| Formula | Space group | Functional | Remark | K0 [GPa] |
|---|---|---|---|---|
| Mn6SiGe2 | P-62m | DFT-PBEsol | - | 115 |
| AlGa3La | I4mm | MACE-MPA-0 (machine-learned potential) | - | 62 |
| Al4MnTi3Y2C2 | Fmmm | MACE-MPA-0 (machine-learned potential) | not the ground state | 115 |
| Al2Se5 | I4/m | SevenNet-0 (machine-learned potential) | - | 16 |
| Ni5Os | Cmmm | MACE-MPA-0 (machine-learned potential) | - | 233 |
| RbTlGeCl5Br | Imm2 | PET-OMAD-S (machine-learned potential) | - | 15 |
| BeCu2SiS3Se | Cm | DFT-PBEsol | - | 92 |
| ZnHg3SSeTe2 | Cm | Stillinger-Weber (force field) | - | 53 |
| ordered Ga0.4In0.4Al0.2N | R-3m | DFT-PBEsol | - | 211 |
| Pd8TeS | P-4 | PET-MAD-S 1.6 (machine-learned potential) | - | 137 |
| ordered Al0.25Sc0.25In0.5N | P2/m | DFT-PBEsol | - | 203 |
| AuV | P4/nmm | DFT-r2SCAN | doubtful | 176 |
| Sn3Zr2S4Se6 | P3m1 | PET-OMat-S+D3(BJ) (machine-learned potential) | - | 36 |
| W8TiTa | P-1 | PET-OMAD-S (machine-learned potential) | - | 260 |
| NiPtCo | Imm2 | PET-OMat-S (machine-learned potential) | - | 171 |
| In2Ga3AlSb6 | Pmm2 | DFT-PBEsol | - | 48 |